When an isolated neutral Rh–Ir atom pair (lowest electronic state found, relative to the separated-atom limit) is calculated with scalar-relativistic MP2 (remark: not checked against measurements; lacks spin-orbit coupling, which matters here), the interatomic potential at 1.1 Å is 147.5 eV, the interatomic potential at 1.2 Å is 88.52 eV, the interatomic potential at 1.3 Å is 52.17 eV, the interatomic potential at 1.4 Å is 29.81 eV and the interatomic potential at 2.2 Å is -3.293 eV.

When an O atom (neighbours Zn at 1.92 Å (which has 4 O), In at 2.09 Å (6 O), In at 2.15 Å (5 O)) in amorphous InZnO_x (In/Zn = 1/3) (no defects, quench #1, broadening = 1 eV, energy calibrated to expt. ZnO peak) is calculated with LAK with a full core hole on r²SCAN geometries (remark: not checked against measurements; a learned potential made the glass), the cross section at the 1st of 3 maxima in the O K-edge NEXAFS spectrum is 0.84 Mb, the O K-edge absorption cross section at the 2nd of 3 peaks is 0.72 Mb and the O K-edge absorption cross section at the 3rd of 3 peaks is 0.85 Mb.

When an N atom (in H4NSi; bonded to 2 H and Si; accepting an H bond from O) of the adsorbed product of the step O-SiH2(NEt2)* + NH3 → O-SiH2(NH2)* + HNEt2 (earlier: SiH2(NEt2)2 binds at O-H and loses NEt2 as HNEt2) on SiO₂(101) (α-cristobalite, single SiOH: 4.9 nm⁻²) (adsorbed at an areal density of 0.61/nm²) is calculated with r²SCAN ΔSCF on r²SCAN+rVV10 geometries (remark: its lab check passed, but had no case like this; the product may have lower forms), the N 1s BE (vs. E_vac of the adsorbate-free surface, one-point calibration to experiment) is 404.89 eV.

We ran scalar-relativistic CCSD(T) on an isolated neutral Zn–Sr atom pair (lowest electronic state found, relative to the separated-atom limit) (remark: not checked against measurements) and found that its interatomic potential at 0.4 Å is 3480.8 eV, its interatomic potential at 0.45 Å is 2485.9 eV, its interatomic potential at 0.5 Å is 1815.7 eV, its interatomic potential at 0.6 Å is 1035.3 eV, its interatomic potential at 0.7 Å is 569.1 eV and its interatomic potential at 0.8 Å is 327.9 eV.

We ran r²SCAN+rVV10 on an unsupported (001) slab of rutile TiO₂ (space group P42/mnm) containing 10 cation layers (biaxial strain ε = +2%, bare surfaces) (remark: not checked against measurements; these methods wrongly put other TiO2 phases below rutile) and found that its energy relative to the bulk rutile (P42/mnm) phase without strain is 475.8 meV per cation and its energy of the equally strained crystal that it was cut from relative to the bulk rutile (P42/mnm) phase without strain is 29.4 meV per cation.

When the reaction Si (adatom) + In (top layer) → Si (top layer) + In (adatom) (an adatom's exchange into the top layer) on bare InN(101̄0) surface (lateral cell area of 1.61 nm²) is calculated with RPBE//r²SCAN+rVV10 (remark: not checked against measurements; a carrier lies partly on the slab's underside), the reaction energy, E(products) − E(reactants) is -2.93 eV.

When SiH₃SiH₂SiH₂(ads) → SiH₃SiH₂(ads) + SiH₂(ads) on TiSi(210) (Si termination, cell axes b < c < a) is calculated with RPBE//rev-vdW-DF2 (remark: an adsorbate has partly split), the activation barrier relative to the adsorbed reactant is 0.78 eV.

When the gas-phase abstraction pathway from Al(CH₃)₂Cl + Cl to Al(CH₂)(CH₃)Cl + HCl is calculated with transition-state theory with Eckart tunneling on PBE0-D3(BJ)//ωB97X-D3(BJ) (remark: in ωB97M-V at 300 °C it's limited by collisions, so only an upper bound; overstated, as the saddle lies below the reactants; the pair may be trapped as a complex), the log10 rate constant (cm3 molecule-1 s-1, 100 °C, high-P limit) is -9.4, the log10 rate constant (cm3 molecule-1 s-1, 200 °C, high-P limit) is -9.3, the log10 rate constant (cm3 molecule-1 s-1, 300 °C, high-P limit) is -9.3 and the log10 rate constant (cm3 molecule-1 s-1, 400 °C, high-P limit) is -9.3.